LaNiAs [I41md, No. 109] by r²SCAN → enthalpy of formation -1.17 eV/atom
MgZn3Se4 [P-43m, No. 215] by LDA → enthalpy of formation -0.79 eV/atom
H2AlCl5 [P1] by SG4 (remark: doubtful: it includes the strain energy of another functional's geometry) → enthalpy of formation -0.96 eV/atom
AlB4N5 [I-4m2, No. 119] by GGA-PBEsol → enthalpy of formation -1.18 eV/atom
hexagonal V2N by r²SCAN → enthalpy of formation -1.10 eV/atom [measured: formation enthalpy -264.5 kJ/mol (298 K)]
SrAgI5Br [P1, No. 1] by LDA (remark: doubtful: it includes the strain energy of another functional's geometry) → enthalpy of formation -1.04 eV/atom
Hg6S2TeSe3 [P1, No. 1] by GGA-PBEsol → enthalpy of formation -0.18 eV/atom
AgCuZnSiTeSe3 [P1, No. 1] by GGA-PBEsol → enthalpy of formation -0.28 eV/atom
BaLa3Al8 [P3m1] by GGA-PBEsol → enthalpy of formation -0.40 eV/atom
SiGe5 [P63mc, No. 186] by HSE (remark: doubtful: it includes the strain energy of another functional's geometry) → enthalpy of formation 0.03 eV/atom
InAuI2 [C2/m] by r²SCAN → enthalpy of formation -0.41 eV/atom
CaZnOTe [P63mc] by GGA-PBEsol → enthalpy of formation -1.61 eV/atom
CaZrSn2O7 [C2] by GGA-PBEsol → enthalpy of formation -2.36 eV/atom
MgHfFe4 [F-43m] by HSE (remark: doubtful: it includes the strain energy of another functional's geometry) → enthalpy of formation 0.04 eV/atom
In2B3N5 [I-4m2, No. 119] by PET-OMat-S+D3(BJ) (machine-learned potential) → enthalpy of formation -0.28 eV/atom
HfPd2Mg [P63/mmc, No. 194] by PET-MAD-S 1.6 (machine-learned potential) → enthalpy of formation -0.65 eV/atom
Pb2Ge2STe3 [R3m, No. 160] by r2SCAN+rVV10 → enthalpy of formation -0.28 eV/atom
SrHOI [P63mc] by GGA-PBEsol → enthalpy of formation -1.96 eV/atom
RuMo3CN [Imm2] by vdW-DF-cx (remark: doubtful: it includes the strain energy of another functional's geometry) → enthalpy of formation -0.18 eV/atom
δ′-NbN [P63/mmc, No. 194] by PET-OMAD-S (machine-learned potential) → enthalpy of formation -1.34 eV/atom [measured: NbN (phase not stated): formation enthalpy -235.1 kJ/mol, or -1.218 eV/atom (298 K)]
Hf5TiFe4Ni2 [I4/mmm, No. 139] by PET-OMat-S (machine-learned potential) → enthalpy of formation -0.35 eV/atom
Cd2HgSTe2 [P3m1, No. 156] by MS-PBEl → enthalpy of formation -0.38 eV/atom
MgPb2Zn2S5 [R3m, No. 160] by HSE → enthalpy of formation -0.74 eV/atom
MgSnF6 [Fm-3m, No. 225] by r²SCAN → enthalpy of formation -3.16 eV/atom
In2B3P5 [Imm2] by HSE (remark: doubtful: it includes the strain energy of another functional's geometry) → enthalpy of formation -0.10 eV/atom
Sb2AlAs3 [P-3m1, No. 164] by r²SCAN → enthalpy of formation 0.00 eV/atom
AlGaNb2O8 [Cm, No. 8] by GGA-PBEsol → enthalpy of formation -2.64 eV/atom
AuAgCuZn [F-43m, No. 216] by PET-OMat-S (machine-learned potential) → enthalpy of formation -0.09 eV/atom
Zr2TiPd3Zn6 [Imm2, No. 44] by r2SCAN+D3(BJ) → enthalpy of formation -0.48 eV/atom
BaTiTa2O8 [P-3m1] by r2SCAN+rVV10 → enthalpy of formation -3.14 eV/atom
Li2YAlSe2S2 [C2, No. 5] by MACE-MPA-0 (machine-learned potential) → enthalpy of formation -1.37 eV/atom
GeSi5C6 [P3m1, No. 156] by GGA-PBEsol → enthalpy of formation -0.16 eV/atom